{"formula": "Si2AsNO", "sg": "P2_1, no. 4", "xc": "DFT-PBEsol", "V/N [A^3/atom]": 15.5}
{"formula": "Ca2Cu4GeAs3", "sg": "P-4m2, no. 115", "xc": "DFT-PBEsol", "V/N [A^3/atom]": 17.0}